Calculated properties

- clean ruthenium (0001) surface, reaction Ru(dmbd)(CO)3 → Ru(dmbd)(CO)2* + CO* (Ru(dmbd)(CO)3 = tricarbonyl(2,3-dimethylbutadiene)ruthenium) at a full inhibitor layer of aniline (bound by aniline → C6H6N* + ½ H2; 1.9 per nm²), 1.57 nm² cell: r2SCAN+rVV10 (remark: not checked against measurements) reaction energy from the separated reactants to the adsorbed products -4.26 eV